DFT results

DFT (PBEsol) run on Ga3O9ScY2 in No. 173 finished: formation energy from the elements = -2.84 eV per atom